Q: What does scalar-relativistic LDA give for a free pair of neutral iodine and iridium atoms (lowest-energy electronic solution found, head-on encounter, energy as E_CM) (remark: not checked against measurements; lacks spin-orbit coupling, which matters here)?
A: The apsis of the collision at 1 eV is 1.876 angstrom, the apsis of the collision at 3 eV is 1.820 angstrom, the apsis of the collision at 10 eV is 1.689 angstrom, the apsis of the collision at 30 eV is 1.507 angstrom and the apsis of the collision at 100 eV is 1.260 angstrom.

Task: estimate the r2SCAN-D4//ωB97X-D3(BJ) result for the gas-phase dissociative electron attachment e⁻ + Hmmp → CH3OCH2C(CH3)2 + OH⁻ (parent molecule: 1-methoxy-2-methyl-2-propanol) (remark: not checked against measurements).
Answer: reaction threshold energy from thermochemistry at 0 K 2.20 eV